r2SCAN+U run on Fr4InCrCl8 [#65] finished: calculated bandgap energy = 0.8 eV
DFT (r2SCAN) run on K2CuIO6 [#225] finished: ρ = 4.94 g/cm^3, cohesive energy of the solid = 3.21 eV per atom, Fermi-level density of states = 0.43 per eV per atom